Simulation summary

According to DD-r2SCAN, zinc substituting for indium in cubic indium oxide (lowest formation energy configuration for each q) (remark: not checked against measurements) has a minimum eigenvalue of the elastic dipole tensor P(q = -1), electron chemical potential at the VBM (positive for a defect that expands the host) of -4.2 eV, a median eigenvalue of Pij for q = -1 and EF = Ev (positive = lattice expansion) of -4.2 eV and a largest eigenvalue of the defect force-dipole tensor at charge -1, with the Fermi level at the valence band edge (positive when the defect expands the lattice) of -3.0 eV.

At the optB88-vdW//rev-vdW-DF2 level, the reaction BHOC(CH3)(CHC(CH3)(O))* → acac* + BH* on Mo(321) (acac: acetylacetonate) (remark: the same calculation in rev-vdW-DF2 missed its lab check) shows a transition-state energy relative to the adsorbed reactant of 0.37 eV.

At the r2SCAN on r2SCAN+rVV10 geometries level, a C atom (in C9H24N3Zr; bonded to 3 H and N; 3.9 Å above the adsorbate-free surface's top heavy atom; one of 2 alike) of the adsorbed product of the step O-H* + Zr(NEtMe)4 → O-Zr(NEtMe)3* + HNEtMe on (101) face of alpha-cristobalite SiO2 carrying 4.9 hydroxyls per square nanometre as single silanols (surface coverage 0.61 nm⁻²) (remark: the product may have lower forms) shows a Bader charge on C in the ground state of 0.42 e, a Bader charge on core-ionised C, counting the hole's positive charge of -0.74 e and a ΔN_Bader of the adsorbate (core-hole state minus ground state, overestimates charge transfer) of 0.09.

According to DD-PBE0, an interstitial O2 molecule in amorphous In-Ga oxide (In:Ga = 3:1) (at a site beside a void where it rests at charge 0 as a triplet O2 molecule, with O bonded to no metal, and O bonded to no metal, Fermi level at the conduction band minimum, against O2 gas) (remark: a learned potential made the glass; not checked against measurements, and a related check on crystals missed; without dispersion; one site in one model) has a ΔEf (charge 0) of 1.32 eV, a ΔEf (charge -1) of 0.84 eV and a ΔEf (charge -2) of 0.11 eV.